{"compound": "Ge29Sb27Te24Se20 glass", "method": "r²SCAN with HSE06's shift", "remark": "a learned potential made the glass; this method failed a lab check: Tauc gap, between like materials", "calculated Tauc gap [eV]": 0.490}
{"compound": "Ta2O5-SiO2-Nb2O5 glass (26.1 mol% SiO2 and 4.3 mol% Nb2O5, balance Ta2O5)", "method": "r²SCAN with HSE06's shift", "remark": "a learned potential made the glass", "calculated Tauc gap [eV]": 4.725, "refractive index at 633 nm": 1.996}
{"compound": "amorphous Y56Si44 oxynitride with 5% N", "method": "r²SCAN with HSE06's shift", "remark": "a learned potential made the glass", "calculated Tauc gap [eV]": 5.561, "refractive index at 633 nm": 1.813}
{"compound": "S62Se17As15Sb6 glass", "method": "r²SCAN with HSE06's shift", "remark": "a learned potential made the glass; this method failed a lab check: Tauc gap, between like materials", "calculated Tauc gap [eV]": 1.794}
{"compound": "Bi2O3-doped TeO2 glass (5.3 mol% Bi2O3)", "method": "r²SCAN with HSE06's shift", "remark": "a learned potential made the glass", "calculated Tauc gap [eV]": 3.481, "refractive index at 633 nm": 2.219}
{"compound": "amorphous Hf55Al33Si12 oxide", "method": "r²SCAN with HSE06's shift", "remark": "a learned potential made the glass", "calculated Tauc gap [eV]": 5.700, "refractive index at 633 nm": 1.905}
{"compound": "amorphous Al64Y18Si11Ti7 oxide", "method": "r²SCAN with HSE06's shift", "remark": "a learned potential made the glass", "calculated Tauc gap [eV]": 4.831, "refractive index at 633 nm": 1.760}
{"compound": "ZrO2-La2O3 glass (molar ratio 75:25)", "method": "r²SCAN with HSE06's shift", "remark": "a learned potential made the glass", "calculated Tauc gap [eV]": 5.212, "refractive index at 633 nm": 2.115}
{"compound": "amorphous Si34Sn7Te59", "method": "r²SCAN with HSE06's shift", "remark": "a learned potential made the glass; this method failed a lab check: Tauc gap, between like materials", "calculated Tauc gap [eV]": 1.126}
{"compound": "amorphous Si88B12 oxynitride with 85% N", "method": "r²SCAN with HSE06's shift", "remark": "a learned potential made the glass", "calculated Tauc gap [eV]": 4.432, "refractive index at 633 nm": 1.956}
{"compound": "amorphous Hf63Al23Zr14 oxide", "method": "r²SCAN with HSE06's shift", "remark": "a learned potential made the glass", "calculated Tauc gap [eV]": 5.443, "refractive index at 633 nm": 2.028}
{"compound": "amorphous Si52B48 oxide", "method": "r²SCAN with HSE06's shift", "remark": "a learned potential made the glass", "calculated Tauc gap [eV]": 8.289, "refractive index at 633 nm": 1.464}
{"compound": "amorphous Hf69Al26Si5 oxynitride with 30% N", "method": "r²SCAN with HSE06's shift", "remark": "a learned potential made the glass", "calculated Tauc gap [eV]": 4.078, "refractive index at 633 nm": 2.177}
{"compound": "ZrO2-HfO2-SiO2 glass (20 mol% HfO2 and 6 mol% SiO2, balance ZrO2)", "method": "r²SCAN with HSE06's shift", "remark": "a learned potential made the glass", "calculated Tauc gap [eV]": 5.135, "refractive index at 633 nm": 2.136}
{"compound": "amorphous Al82Si18 oxide", "method": "r²SCAN with HSE06's shift", "remark": "a learned potential made the glass", "calculated Tauc gap [eV]": 5.824, "refractive index at 633 nm": 1.641}
{"compound": "ZrO2-MgO-TiO2 glass (molar ratio 47:30:23)", "method": "r²SCAN with HSE06's shift", "remark": "a learned potential made the glass", "calculated Tauc gap [eV]": 4.410, "refractive index at 633 nm": 2.095}